Computed values

the As_Ga defect near the Al2O3/In0.5Ga0.5As(001) interface with cation termination (9.3 Å into the In0.5Ga0.5As from interface 2, the lower cation-terminated (001) face of In0.5Ga0.5As against Al2O3, at a site bonded to 4 As) was studied in hybrid DFT (HSE06) (remark: one site in one model), where its net spin polarization N↑ − N↓ in charge state 0 equals 0.00 μB, its minimum bond length at the As atom (As–As bond), charge state 0 equals 2.573 Å and its IAO charge on the arsenic atom (q = 0) equals 0.21 e. Within hybrid DFT (HSE06), N substituting for O near the SiO2/Al0.25Ga0.75N interfaces on both polar faces (SiO2/Al0.25Ga0.75N interface #2 (N-polar, (000-1)), 2.5 Å on the amorphous SiO2 side, bonded to 2 Si) (remark: one site in one model) is found to have a net spin polarization N↑ − N↓ in charge state 0 of 1 μB, a d_min of the N atom (bond to Si, q = 0) of 1.721 Å, an IAO charge on the nitrogen atom (q = 0) of -0.75 e and a highest Hirshfeld atomic spin density, on N, q = 0 of 0.75 μB. a Si dangling bond (backed by two Si and one O) with Al in place of the Si near the interface of SiO2 on Si0.75Ge0.25(001) strained to Si (0.8 Å from interface 2 on the Si0.75Ge0.25 side) was studied in hybrid DFT (HSE06) (remark: one site in one model), where its net spin polarization N↑ − N↓ in charge state 0 equals 0.00 μB, its d_min of the Al atom (bond to O, q = 0) equals 1.685 Å and its IAO charge on the aluminum atom (q = 0) equals 0.76 e. (V_N + H) near the interface of GaN(0001) with overlying Al2SiO5 (Al2SiO5/GaN interface 1, gallium-polar (0001) orientation of the GaN, 1.5 Å into the GaN) was studied in hybrid DFT (HSE06) (remark: one site in one model; the passivant doesn't stay bonded at the defect; its depth differs with its charge), where its net spin polarization N↑ − N↓ in charge state +4 equals 0.00 μB, its d_min of the H atom (bond to O, q = +4) equals 0.987 Å and its IAO charge on the hydrogen atom (q = +4) equals 0.41 e. (V_N + F) near the interface of Al0.25Ga0.75N(0001) with overlying Al2O3 (Al2O3/Al0.25Ga0.75N interface 1, gallium-polar (0001) orientation of the Al0.25Ga0.75N, 1.5 Å into the Al0.25Ga0.75N) was studied in hybrid DFT (HSE06) (remark: one site in one model), where its net spin polarization N↑ − N↓ in charge state +1 equals 1 μB, its d_min of the F atom (bond to Al, q = +1) equals 1.858 Å, its IAO charge on the fluorine atom (q = +1) equals -0.45 e and its highest Hirshfeld atomic spin density, on Ga, q = +1 equals 0.40 μB. Within hybrid DFT (HSE06), a near-interface V_Si at SiO2/relaxed Si0.25Ge0.75(001) (2.4 Å from interface 1 on the Si0.25Ge0.75 side, at a site with 2 Ge and 2 Si nearest neighbours) (remark: one site in one model; the defect moves or rebonds away from this site; its rebonding leaves an atom further out short of a bond) is found to have a net spin polarization N↑ − N↓ in charge state -4 of 0.00 μB and a shortest distance between neighbouring atoms across the vacancy, Si-Ge, charge state -4 of 2.40 Å. an O vacancy with added F near the interface of amorphous Al2O3 on monolayer WSe2 (1.7 Å into the amorphous Al2O3 from interface 1) was studied in HSE06+D3(BJ) (remark: one site in one model), where its net spin polarization N↑ − N↓ in charge state +1 equals 0.00 μB, its d_min of the F atom (bond to Al, q = +1) equals 1.744 Å and its IAO charge on the fluorine atom (q = +1) equals -0.47 e. Within hybrid DFT (HSE06), OH on S's site in free-standing monolayer WSSe (Janus 2H) (remark: such sites, shapes and spins missed their lab check) is found to have a net magnetic moment from spin at q = +1 of 0.0 μB, a net magnetic moment from spin at q = 0 of 1 μB and a net magnetic moment from spin at q = -1 of 0.0 μB. Sn on Zn's site near the interface of amorphous Al2O3 on amorphous InGaZn4O7 (2.7 Å into the amorphous InGaZn4O7 from interface 2, at a site bonded to 4 O) was studied in hybrid DFT (HSE06) (remark: one site in one model), where its net spin polarization N↑ − N↓ in charge state 0 equals 0.00 μB, its d_min of the Sn atom (bond to O, q = 0) equals 2.030 Å and its IAO charge on the tin atom (q = 0) equals 0.92 e. interstitial O near the interface of SiO2 on the polar faces of GaN (0.2 Å into the GaN from interface 1, the Ga face, (0001), of GaN against SiO2, bonded to 4 Ga at charge +2, bonded to 3 Ga at charge -2) was studied in hybrid DFT (HSE06) (remark: one site in one model; the defect moves or rebonds away from this site; its depth differs with its charge), where its net spin polarization N↑ − N↓ in charge state +2 equals 2 μB, its d_min of the O atom (bond to Ga, q = +2) equals 1.930 Å, its IAO charge on the oxygen atom (q = +2) equals -0.70 e and its highest Hirshfeld atomic spin density, on N, q = +2 equals 0.78 μB. an O vacancy–NH complex near the amorphous SiO2/amorphous InGaZnO4 interface (model 2) (2.3 Å into the a-InGaZnO4 from interface 1) was studied in hybrid DFT (HSE06) (remark: one site in one model; the passivant doesn't stay bonded at the defect; the defect moves or rebonds away from this site), where its net spin polarization N↑ − N↓ in charge state +6 equals 0.00 μB. Within HSE06+D3(BJ), (V_S + Cl) near the interface of monolayer MoS2 with an overlying amorphous Al2O3 film (1.5 Å inside the MoS2 monolayer, measured from interface 1) (remark: one site in one model) is found to have a net spin polarization N↑ − N↓ in charge state 0 of 1 μB, a d_min of the Cl atom (bond to Mo, q = 0) of 2.470 Å, an IAO charge on the chlorine atom (q = 0) of -0.18 e and a highest Hirshfeld atomic spin density, on Mo, q = 0 of 0.71 μB.